Computed values

[DD-PBE0 on HSE06 geometries] diamond cubic Si, substitutional Pt atom, charge -1, spin 1/2, about C1 symmetry, nucleus: Si with 1 Pt at 2.34 Å and 3 Si at 2.34 to 2.38 Å, 2.34 Å from the atom with the most spin (remark: not the lowest state that a search found; the ground state is unsure): local spin population from Voronoi analysis = 0.160 electrons
[HSE] β-Si3N4 in P63/m, C substitutional on Si, charge +1, spin 1/2, about Cs symmetry, nucleus: Si with 4 N at 1.73 to 1.75 Å, 3.34 Å from the atom with the most spin, mean of 2 alike: local spin population from Voronoi analysis = 0.000 electrons
[DD-PBE0 on HSE06 geometries] 4H-SiC, interstitial Ti atom, 4H polytype, charge 0, spin 1, about Cs symmetry, nucleus: Si with 4 C at 1.86 to 1.98 Å and 1 Ti at 2.45 Å, 2.45 Å from the atom with the most spin, mean of 2 alike (remark: the ground state is unsure): local spin population from Voronoi analysis = 0.073 electrons
[PBEsol on HSE06 geometries] ferroelectric orthorhombic HfO2, oxygen divacancy (V_O–V_O), charge -1, spin 1/2, on the O site with 4 Hf at a mean 2.18 Å and the O site with 4 Hf at a mean 2.18 Å, about C1 symmetry, nucleus: Hf with 7 O at 2.03 to 2.26 Å, 3.48 Å from the atom with the most spin (remark: this charge is never the stable one; the electron may be partly the host's own): local spin population from Voronoi analysis = 0.015 electrons